{"compound": "orthorhombic LaPt2GeSn", "space_group": "Pmm2, No. 25", "method": "MS2", "remark": "doubtful: it includes the strain energy of another functional's geometry", "formation energy [eV/atom]": -0.98}
{"compound": "KLaHfO4", "space_group": "P4/nmm", "method": "PBEsol", "formation energy [eV/atom]": -3.13}
{"compound": "15R-SiC", "space_group": "R3m", "method": "RPBE", "formation energy [eV/atom]": -0.27, "experiment": "formation enthalpy = -65.6 kJ/mol, or -0.34 eV/atom (15R, 298 K)"}
{"compound": "tetragonal FeCo2CSn", "space_group": "P4/mmm, No. 123", "method": "revPBE", "remark": "doubtful: it includes the strain energy of another functional's geometry", "formation energy [eV/atom]": 0.09}